Calculated properties

Formula & Case & Method & Remark & Result \\
\hline
free-standing (011) slab of monoclinic (P21/c) ZrO$_2$ with 5 cation layers & zero adsorbate coverage & HSE06 on r2SCAN+rVV10 geometries & not checked against measurements; the k-mesh can miss a band edge & IE (higher-E$_{vac}$ face) 7.16 eV; ionisation potential referenced to the lower of the two faces' vacuum levels 6.76 eV; χ (face with higher E$_{vac}$) 2.10 eV; electron affinity (EA) on the lower-vacuum-level side 1.70 eV; theoretical band gap (counting any surface states) 5.06 eV \\
a free-standing (100) film of 6 cation layers cut from polar orthorhombic (Pca21) Hf0.5Zr0.5O2 & polar axis c, Hf and Zr in alternate planes, with 1 × (O replaced by 2 Cl) on each face per 26 Å² cell & r2SCAN+rVV10 & not checked against measurements; the k-mesh can miss a band edge & IE (positive polar face) 8.04 eV; ionization potential of the negatively polarized surface 8.35 eV; P+ surface electron affinity 4.73 eV; EA of the negatively polarized surface 5.05 eV; theoretical band gap (counting any surface states) 3.31 eV \\
a free-standing (001) film of 5 cation layers cut from monoclinic (P21/c) HfO2 & bare & r2SCAN+rVV10 & the same calculation in HSE06 missed its lab check; the k-mesh can miss a band edge & ionisation energy from the bulk band edge (mean of both faces) 7.78 eV \\